Simulation summary

short-circuited W(110)/Hf₀.₅Zr₀.₅O₂(001)/W(110) capacitor with a polar Pca2_1 film, 8 cation planes thick, ordered alloy, bcc W strained to fit the film, abrupt single-domain model, polarization counted from cubic fluorite, at the interface that the polarization points away from by r2SCAN+rVV10 (remark: not checked against measurements) → areal density of contacts from the film's Hf to the electrode's W 15.1 per nm², shortest length of contacts from the film's Hf to the electrode's W 2.95 Å, mean length of contacts from the film's Hf to the electrode's W 3.52 Å